Calculated properties

* Rh4ZnAl3 in No. 47: DFT-r2SCAN rigidity modulus 114 GPa, Young's modulus E 290 GPa
* Y5SiTe4 in No. 12: r2SCAN+rVV10 rigidity modulus 38 GPa, Young's modulus E 95 GPa
* Hf4NiGa in No. 124: DFT-r2SCAN rigidity modulus 21 GPa, Young's modulus E 61 GPa
* NbSi in No. 63: DFT-PBEsol rigidity modulus 104 GPa, Young's modulus E 265 GPa
* ScMoO4 in No. 60: DFT-r2SCAN rigidity modulus 84 GPa, Young's modulus E 219 GPa
* Sc3Sn7 in Cmmm: DFT-r2SCAN rigidity modulus 28 GPa, Young's modulus E 74 GPa
* Sr2Zn2Al in Immm: DFT-r2SCAN rigidity modulus 20 GPa, Young's modulus E 51 GPa
* LaAl5 in Cmcm: DFT-r2SCAN rigidity modulus 31 GPa, Young's modulus E 81 GPa
* MnPd2 in I4/mmm: DFT-r2SCAN rigidity modulus 61 GPa, Young's modulus E 161 GPa
* Lu3Si4 in No. 71: DFT-r2SCAN rigidity modulus 67 GPa, Young's modulus E 165 GPa
* In32BP31 in No. 215: r2SCAN+rVV10 rigidity modulus 27 GPa, Young's modulus E 71 GPa
* La2MoO6 in No. 142: r2SCAN+rVV10 rigidity modulus 50 GPa, Young's modulus E 131 GPa
* Lu3Pd2Ga9 in Immm: r2SCAN+rVV10 rigidity modulus 58 GPa, Young's modulus E 147 GPa
* Pd7Ag6 in R-3m: DFT-r2SCAN rigidity modulus 30 GPa, Young's modulus E 83 GPa
* BiMg2FeO6 in R3: r2SCAN+rVV10 rigidity modulus 79 GPa, Young's modulus E 202 GPa
* Hf3P in No. 82: DFT-r2SCAN rigidity modulus 84 GPa, Young's modulus E 210 GPa
* L21 PrAg2In: DFT-r2SCAN rigidity modulus 23 GPa, Young's modulus E 64 GPa
* galena (lead monosulfide) in No. 225: DFT-r2SCAN rigidity modulus 32 GPa, Young's modulus E 81 GPa; vs experiment: shear modulus 33 GPa (cubic, polycrystal, 293 K), Young's modulus 71.5 GPa (galena)
* monoclinic indium orthotantalate: r2SCAN+rVV10 rigidity modulus 77 GPa, Young's modulus E 203 GPa
* Hf3B2 in No. 127: DFT-r2SCAN rigidity modulus 99 GPa, Young's modulus E 247 GPa
* Nb3Zn3C in Fd-3m: DFT-r2SCAN rigidity modulus 115 GPa, Young's modulus E 284 GPa
* Ni4FeS4 in No. 121: DFT-r2SCAN rigidity modulus 41 GPa, Young's modulus E 106 GPa
* Bi4TeS5 in No. 8: r2SCAN+rVV10 rigidity modulus 19 GPa, Young's modulus E 48 GPa
* 3R-MoS2 in R3m: r2SCAN+D4 rigidity modulus 38 GPa, Young's modulus E 92 GPa; vs experiment: MoS2 (phase not stated): Young's modulus 270 GPa (single and few-layer)